First-principles data

Within PBE0, BaMg(TeO3)2 (space group Pnma, #62) is found to have a calculated energy band gap of 5.54 eV. Within Boltzmann equation in r²SCAN, MgCo2O4 (space group P4122) is found to have a r2SCAN BTE coherent share of κ_lat at 300 K of 1.70 % and a r2SCAN BTE mode-averaged phonon linewidth normalized by frequency at 300 K of 0.58 %. Within r²SCAN+rVV10, oxonium nitrate (space group R3c, #161) is found to have a B_0 of 18 GPa. ReTe2 (space group P-1) was studied in Boltzmann equation in r²SCAN+rVV10, where its r2SCAN BTE coherent share of κ_lat at 300 K equals 0.00 %, its κ_L,max/κ_L,min (r2SCAN+vdW, 300 K) equals 12.5, its smallest eigenvalue of the κ_L tensor at 300 K (r2SCAN-BTE) equals 1.87 W/m·K, its mean fractional phonon linewidth ⟨Γ/ω⟩ at T = 300 K from vdW-corrected r²SCAN equals 0.4 % and its direction-averaged lattice contribution to the thermal conductivity at 300 K from Boltzmann transport theory at the r2SCAN level equals 15.30 W/m·K. β-Nb2C (space group P-31m) was studied in phonons alone in r²SCAN, at 300 K, where its conduction-electron mean free path at 300 K calculated with r2SCAN plus any correction for spin-orbit interaction equals 5.7 nm and its resistivity due to electron-phonon scattering at 300 K equals 37.78 μΩ cm. In experiments on Nb2C (hcp, P63/mmc), the resistivity is 65 μΩ cm (298 K). RaSn2 (space group P-3m1) was studied in DFT-r2SCAN, where its mass density equals 6.74 g cm⁻³, its energy relative to the most stable decomposition products equals -57 meV atom⁻¹, its cohesion energy equals 3.28 eV atom⁻¹ and its DOS at E_F equals 0.03 per eV per atom. Within r²SCAN+rVV10, germanium(II) selenide (space group C2/m, #12) is found to have a calculated energy band gap of 0.42 eV. As measured, GeSe (orthorhombic, Pnma) has a band gap of 1.16 eV. Within r²SCAN+rVV10, the (1 5 0) facet of CuHg2CdGaTe5 (space group C2221, #20) is found to have a γ_surf of 0.36 J m⁻². MgHf3C2N2 (space group R-3m) was studied in r²SCAN, with independent particles, where its k (film, λ = 193 nm) equals 1.34 and its n (film, λ = 193 nm) equals 2.46. Within r²SCAN+D4, Cd2Te3Br4 (space group P-3m1, #164) is found to have a rigidity modulus of 10 GPa and an elastic modulus (E) of 25 GPa. stannite Cu2HgGeS4 (space group I-42m, #121) was studied in DFT-r2SCAN, where its B_0 equals 77 GPa. Within DFT-PBEsol, MgRu2B2 (space group P4/mbm, #127) is found to have a rigidity modulus of 108 GPa and an elastic modulus (E) of 281 GPa. Sr3(BO3)P (space group P63/mmc) was studied in DFT-r2SCAN, where its rigidity modulus equals 41 GPa and its elastic modulus (E) equals 101 GPa. The (100) surface of Cd3Zn2TeSe4 (space group Imm2) was studied in r²SCAN+rVV10, where its VBM depth below vacuum equals 5.89 eV. Within HSEsol, CsLuSnS4 (space group P-1, #2) is found to have an electronic dielectric constant of 4.48, a minimum optical phonon frequency at q = 0 of 36 cm^-1 and a highest zone-centre vibrational frequency including the LO shift of 336 cm^-1. Gd2ZnAs2O (space group R-3m, #166) was studied in LAK, where its cell volume per atom equals 21.4 Å3/atom.